Calculations on Pb₄In₂CuAu (space group P3m1, #156) (on the lattice of AuCuIn2Sn4) with DFT-LDA (remark: doubtful) yield a DOS near E_F (about ±0.2 eV) of 0.368 states/eV per atom.
With rev-vdW-DF2, we obtain for HfZrTiSnS8 (space group P2/m) a heat of formation of -1.31 eV/atom.
With r²SCAN+rVV10, we obtain for Ge₈SiC₇ (space group P3m1, #156) (at 1.5 GPa) a DOS near E_F (about ±0.4 eV) of 0.227 states/eV per atom.
Calculations on PbWS₂Se₂ (space group P3m1, #156) with rev-vdW-DF2 yield a DOS near E_F (about ±0.2 eV) of 0.381 states/eV per atom.
Calculations on CrFe2Ru (space group I4/mmm) with DFT-LDA yield a DOS near E_F (about ±0.2 eV) of 1.294 states/eV per atom, an average band velocity magnitude at E_F of 3.163 10⁵ m/s, a degree of spin polarisation around E_F of -15.74 % and a largest local spin magnetic moment μ_spin of 0.367 μ_B.
Calculations on Al₃Np (space group Pm-3m, #221) (+4.5% uniaxial strain along [110]) with HSE06 hybrid DFT (remark: not the ground state; doubtful) yield a lowest zone-centre optic mode frequency (negative when imaginary) of 143.7 cm⁻¹.
With rVV10, we obtain for C₆H₆S₆ (space group P2₁/c, #14) (+0.8% uniaxial strain along [010]) a directionally averaged hole effective mass (harmonic mean) of 3.373 m_0, an E_strained − E_unstrained of 0.101 meV/atom and a uniaxial stress σ (positive in tension) of 0.083 GPa.
Calculations on LaN₂ (space group Fm-3m, #225) with GGA-PBEsol yield a DOS near E_F (about ±0.2 eV) of 1.373 states/eV per atom and an average band velocity magnitude at E_F of 3.131 10⁵ m/s.
Calculations on RhMn (space group Pm-3m) with r²SCAN+SOC yield a magnetic moment of 2.08 μ_B/atom.
Calculations on WCdSe₄ (space group P2/c, #13) (on the lattice of MgWSe4) with r2SCAN meta-GGA yield a DOS near E_F (about ±0.4 eV) of 0.265 states/eV per atom.
Calculations on GaAu₂PtSc₄ (space group R-3m, #166) with TM (remark: doubtful: it includes the strain energy of another functional's geometry) yield a heat of formation of -0.81 eV/atom.
Calculations on Bi₂La (space group Cmmm, #65) with SevenNet-l3i5 (machine-learned potential) yield an atomic volume of 32.6 Å3/atom.
Calculations on AlAsSe (space group P2₁/m, #11) with r²SCAN+D3(BJ) yield a bulk elastic modulus of 21 GPa.
With r2SCAN meta-GGA, we obtain for ordered Ga₀.₆Al₀.₄P₀.₂Sb₀.₈ (space group R3m, #160) (-1.2% uniaxial strain along [11-20]) a cell length c of 52.34 Å, a density of 4.763 g/cm^3, a mean nearest-neighbour (NN) spacing of 2.562 Å, a shortest bond length from Al to its first coordination sphere of 2.625 Å, a longest Al bond length in the first coordination shell of 2.672 Å and a mean transverse strain ε_trans of 0.290 %.
Calculations on AgCuBa₂Sb₂ (space group P-6m2, #187) (+2% uniaxial strain along [11-20]) with r2SCAN meta-GGA yield an E_strained − E_unstrained of 3.088 meV/atom and a uniaxial stress σ (positive in tension) of 1.639 GPa.
With HSE06 hybrid DFT, we obtain for Ni₂AuCuCo (space group P4mm, #99) (+1.6% biaxial strain in the (001) plane) (remark: doubtful) an atomic volume of 13.3 Å3/atom.
Calculations on MoBaAsO₆ (space group P-31m, #162) with PET-OMat-S (machine-learned potential) yield a max. Γ phonon freq. (computed cell) of 766.3 cm⁻¹ and an E − E(P312 ordering) of 34.33 meV/atom.
Calculations on AlFeHf₂ (space group P4/mmm, #123) with PET-OMat-S (machine-learned potential) yield an isotropic shear modulus μ (Hill approximation) of 38.80 GPa, a VRH Young's modulus of 105.7 GPa, an elastic stiffness coefficient c11 of 172.7 GPa, an elastic stiffness coefficient c12 of 112.6 GPa, an elastic stiffness coefficient c13 of 113.6 GPa and an elastic stiffness coefficient c33 of 139.8 GPa.
With MS2, we obtain for Ge₂Si₁₁C (space group Imm2, #44) (at 12 GPa) a DOS near E_F (about ±0.4 eV) of 0.042 states/eV per atom.
Calculations on ZrMgLiNaSe₄ (space group P2/m, #10) (-1.5% uniaxial strain along [100]) with r2SCAN meta-GGA yield an atomic volume of 21.7 Å3/atom.
Calculations on CsGeBiBr6 (space group P312) with HSE06 hybrid DFT yield an elastic stiffness coefficient c33 of 10.46 GPa, an elastic stiffness coefficient c44 of 4.16 GPa, a Poisson's ratio (Voigt–Reuss–Hill average) of 0.348, an aggregate compressional wave velocity V_P of 1.998 km/s, a transverse wave speed c_T in a polycrystalline solid of 0.964 km/s and a Debye temperature Θ_D from the average sound velocity of 92.21 K.
With MACE-MPA-0 (machine-learned potential), we obtain for CuZn₅ (space group P4/mmm, #123) (remark: doubtful: the cell is unstable against strain in DFT) an elastic stiffness coefficient c44 of 15.66 GPa, a Poisson's ratio (Voigt–Reuss–Hill average) of 0.378, an aggregate compressional wave velocity V_P of 3.608 km/s, a transverse wave speed c_T in a polycrystalline solid of 1.596 km/s and a Debye temperature Θ_D from the average sound velocity of 221.5 K.
Calculations on Y4Co2Sn5 (space group C2/m) (-1% biaxial strain in the (010) plane) with GGA-PBEsol yield an atomic volume of 22.2 Å3/atom.
With DFT-LDA, we obtain for SnPbTi₄ (space group P-6m2, #187) a DOS near E_F (about ±0.2 eV) of 0.679 states/eV per atom.
Calculations on V₂Nb₂Si₃ (space group C2/m, #12) with SCAN+rVV10 (remark: doubtful: it includes the strain energy of another functional's geometry) yield a heat of formation of -0.36 eV/atom.
With EAM (force field), we obtain for Ti₂Ta₅W (space group P-4m2, #115) a lowest zone-centre optic mode frequency (negative when imaginary) of 74.95 cm⁻¹.
Calculations on Sc2S3 (space group Fddd) (-0.8% uniaxial strain along [001]) with HSE06 hybrid DFT yield a theoretical direct gap E_g,dir of 1.983 eV, a directionally averaged hole effective mass (harmonic mean) of 0.436 m_0, an E_strained − E_unstrained of 0.482 meV/atom and a uniaxial stress σ (positive in tension) of -0.906 GPa. Measurements on unstrained Sc2S3 (Fddd) find a band gap of 2.8 eV.
Calculations on B8 magnesium telluride (+2% uniaxial strain along [11-20]) with r2SCAN meta-GGA yield an effective mass of electrons of 0.29 m_0.
With r2SCAN meta-GGA, we obtain for Cu4Ge2Se3S3 (space group Pmm2) (Pmm2 order with 50% unlike pairs) a 589 nm reflectivity of 22.79 %, a n at 589 nm of 2.224, an absorption index k at 589 nm of 1.062, a n at 193 nm of 1.981 and an absorption index k at 193 nm of 1.527.
Calculations on ZrCaN₂ (space group I4₁/amd, #141) with HSE06 hybrid DFT yield a theoretical E_g of 0.93 eV.
Calculations on Rh₅Cr (space group P4/mmm, #123) with r²SCAN+rVV10 yield a DOS near E_F (about ±0.2 eV) of 1.085 states/eV per atom.
With DFT-LDA, we obtain for ordered CsCaP₀.₅As₀.₅ (space group P4mm, #99) a heat of formation of -1.02 eV/atom.